CdSSe2 (C2/m)
functional: SevenNet-0 (machine-learned potential)
arithmetic mean of the Voigt and Reuss shear moduli: 10.61 GPa
polycrystalline Young's modulus (Hill): 29.92 GPa
largest normal-mode wavenumber at the simulation cell's Brillouin-zone center: 220.4 cm-1
Poisson's ratio (Voigt–Reuss–Hill average): 0.410
v_L (polycrystal): 3.637 km/s
v_t (polycrystal): 1.422 km/s

MgPt2Si2 (Cmcm)
functional: M06-SX
theoretical electronic band gap: 0.0 eV